{"formula": "Au1 Ni2 Si4", "sg": "R3̄m", "xc": "r2SCAN", "states at Fermi level with spin-orbit coupling [per eV per atom]": 0.20}